Simulation summary

CaYPt4Zn2 intermetallic (No. 187) by r2SCAN meta-GGA → 300 K lattice-scattering resistivity in the basal plane 18.62 micro-ohm cm, c-axis ρ_e-ph at 300 K 53.89 micro-ohm cm, electron-phonon coupling constant λ 0.444, electronic mean free path at T = 300 K 6.898 nm
K2LaTlI6 (potassium lanthanum thallium iodide) (No. 146) by r2SCAN meta-GGA (remark: without LO-TO splitting) → ω_max(Γ) 127 cm⁻¹
tetrapalladium sulfide (No. 114), uniaxial strain ε = +3.6% along [100] by r2SCAN meta-GGA (remark: without LO-TO splitting) → ω_max(Γ) 307 cm⁻¹
BaO4 (barium oxide) (No. 10), in the CaO4 lattice by DFT-LDA → DOS within ~0.2 eV of E_F 0.760 states/eV per atom